Calculated properties

## P occupying Al sites at the coincidence-lattice interface of Al3Sc(111) against N-terminated TaN(0001) (WC structure), one impurity atom per 0.87 nm², near-coincidence match of 1:4 surface cells, in-plane rotation 0°, misfit accommodated by straining TaN -1.6% and -1.6%
r2SCAN results
remark: not checked against measurements; an idealized interface, with no sites tried inside the TaN
ΔE_seg for the lowest-energy segregation site, bulk Al3Sc substitutional reference (negative = attractive): -0.25 eV

## the reaction 5 Mo(C6H6)2(g) + 3 SiH3N(CH3)2(g) → Mo5Si3(s) + 10 C6H6(g) + 3 CH3NCH2(g) + 6 H2(g)
optB88-vdW//rev-vdW-DF2 results
remark: this method missed its lab check, putting depositions too far uphill
electronic energy change of the reaction, ΔE: -6.46 eV
free energy change of the reaction at 200 °C, 1 bar of each gas: -14.38 eV
free energy change of the reaction at 300 °C, 1 bar of each gas: -15.89 eV
free energy change of the reaction at 400 °C, 1 bar of each gas: -17.40 eV